First-principles data

With r²SCAN, we obtain for Ca4PS2Br [P2/m] a shortest Ca–S distance of 2.79 Å, a shortest Ca–P distance of 2.84 Å and a shortest Ca–Br distance of 2.98 Å. With r²SCAN, we obtain for NiRuRh₂ [P4/mmm] a shortest Ni–Rh distance of 2.60 Å and a shortest Ru–Rh distance of 2.65 Å. With r2SCAN+rVV10, we obtain for C₉H₁₂O₅ [P1̄] a shortest H–O distance of 1.01 Å, a shortest C–H distance of 1.09 Å and a shortest C–O distance of 1.21 Å. Calculations on LiMgWF6 [P-31c] with r2SCAN+U yield a shortest Mg–F distance of 1.99 Å, a shortest W–F distance of 2.08 Å and a shortest Li–F distance of 2.12 Å. With r2SCAN+rVV10, we obtain for Cs2Ag2NpTe4 [C2/m] a shortest Ag–Te distance of 2.81 Å, a shortest Np–Te distance of 3.05 Å and a shortest Cs–Te distance of 3.77 Å. With r²SCAN, we obtain for Ti3IrTe6 [R-3] a shortest Ir–Te distance of 2.71 Å and a shortest Ti–Te distance of 2.77 Å. With r2SCAN+rVV10, we obtain for TlSe-type InGaSe₂ [I4/mcm] a shortest Ga–Se distance of 2.41 Å and a nearest-neighbour spacing d(In–In) of 3.02 Å. With r²SCAN, we obtain for HfZr₂Zn₃ [P4/mmm] a shortest Hf–Zn distance of 2.84 Å and a shortest Zr–Zn distance of 2.87 Å. Calculations on CsSb2S4 [P-1] with r2SCAN+rVV10 yield a nearest-neighbour spacing d(S–S) of 2.09 Å, a shortest Sb–S distance of 2.43 Å and a shortest Cs–S distance of 3.47 Å. With r2SCAN+rVV10, we obtain for BaGaBi [P3m1] a shortest Ga–Bi distance of 2.91 Å and a shortest Ba–Ga distance of 3.28 Å. Calculations on KNaOsBr₆ [P3̄1c] with r2SCAN+rVV10 yield a shortest Os–Br distance of 2.49 Å, a shortest Na–Br distance of 2.92 Å and a shortest K–Br distance of 3.20 Å. With r2SCAN+rVV10, we obtain for Cs2AgLaBr6 [Fm-3m] a shortest Ag–Br distance of 2.80 Å, a shortest La–Br distance of 2.90 Å and a shortest Cs–Br distance of 4.03 Å.